Calculated properties

[r2SCAN] HfTiZnAl (space group P4mm, no. 99): color coordinate L* = 78, CIE a* = -1, CIE 1976 b* coordinate = 2, C* value in CIELAB color space = 2
[r2SCAN] Y2ON (space group C2/c, no. 15): elastic stiffness constant C44 = 103 GPa, elastic stiffness constant C55 = 101 GPa, elastic stiffness constant C66 = 134 GPa, elastic stiffness constant C15 = -3.0 GPa, elastic stiffness constant C25 = 0.4 GPa, elastic stiffness constant C35 = -2.4 GPa
[r2SCAN+U] K2NiTeO6 (space group R3, no. 146): shortest Ni–O distance = 1.90 angstrom, shortest Te–O distance = 1.94 angstrom, shortest K–O distance = 2.52 angstrom
[r2SCAN] Rh2AuIn (space group P4/mmm): volume per atom = 16.0 Å³ per atom
[r2SCAN] Y(SH)3 (space group P6_3/m, no. 176): ΔHf = -0.95 eV per atom
[r2SCAN] pentlandite-type Co8PdS8: interband part of Im ε(ω) at a photon energy of 0.5 eV = 53, interband part of Im ε(ω) at a photon energy of 0.75 eV = 57, interband part of Im ε(ω) at a photon energy of 1 eV = 39, interband part of Im ε(ω) at a photon energy of 1.25 eV = 33, interband part of Im ε(ω) at a photon energy of 1.5 eV = 25, interband part of Im ε(ω) at a photon energy of 2 eV = 22
[HSE06] Bi2MgS4 (space group Fd-3m, no. 227): calculated bandgap energy = 2.28 eV
[r2SCAN] CaZn3Ge2 (space group C2/m, no. 12): n(Zn 3d) per atom summed over filled states = 10, DOS-weighted average of E − EF over occupied Zn 3d states = -8.04 eV, n(Ge 4s) per atom summed over filled states = 1.7, DOS-weighted average of E − EF over occupied Ge 4s states = -9.05 eV, n(Ge 4p) per atom summed over filled states = 4.0, DOS-weighted average of E − EF over occupied Ge 4p states = -3.31 eV